Simulation summary

Compound & Symmetry & Method & Correction by diffusion Monte Carlo to the cohesive energy [eV per atom] \\
\hline
hexagonal antiperovskite Ba3SbN & P6_3/mmc & diffusion Monte Carlo on cohesion (with LDA's fixed nodes, against r2SCAN) & -0.17 \\